First-principles data

Q: What does HSE06 hybrid DFT give for sodium sulfhydrate (11-20) (space group No. 160) (19.9 Å thick)?
A: The surface energy γ is 0.2 J/m^2.

Q: What does TM give for a (010) slab of calcium zinc arsenide CaZnAs (space group No. 12) (10.5 Å thick) (remark: doubtful: it includes the strain energy of another functional's geometry)?
A: The surface energy γ is 0.8 J/m^2.

Task: estimate the r2SCAN meta-GGA result for a (11-20) slab of strontium plutonium oxide SrPuO4 (space group No. 166) (5.8 Å thick) (remark: doubtful: it includes the strain energy of another functional's geometry).
Answer: surface energy γ 0.7 J/m^2

Task: estimate the HSE06 hybrid DFT result for the (001) surface of ZrTaO4 (space group P21/c) (5.3 Å film) (remark: doubtful: it includes the strain energy of another functional's geometry).
Answer: surface energy γ 1.1 J/m^2

Q: What does PET-OMat-S (machine-learned potential) give for intermetallic Pd2Au3CuSn6 (110) (space group No. 12) (4.1 Å thick)?
A: The surface energy γ is 0.6 J/m^2.

Task: estimate the r2SCAN meta-GGA result for a (010) slab of cobalt nickel silicide CoNiSi2 (space group No. 26) (11.5 Å thick).
Answer: surface energy γ 3.2 J/m^2

Q: What does HSE06 hybrid DFT give for intermetallic Sc5Fe (100) (space group No. 12) (5.1 Å thick) (remark: doubtful: it includes the strain energy of another functional's geometry)?
A: The surface energy γ is 1.2 J/m^2.

Task: estimate the HISS result for a (110) slab of barium silver antimonide BaAg3Sb2 (space group No. 12) (8.8 Å thick) (remark: doubtful: it includes the strain energy of another functional's geometry).
Answer: surface energy γ 0.6 J/m^2